Computed values

compound; space group; method; remark; heat of formation [eV/atom]
tetragonal LaPtGe3; I4mm; AM05; -; -0.80
orthorhombic HgSnBiSb; I212121; OFR2; -; 0.08
tetragonal Rb2SeCl4IBr; I4mm; rSCAN; -; -1.19
Cs2BaCaZnSe4; Cm; AM05; doubtful: it includes the strain energy of another functional's geometry; -1.38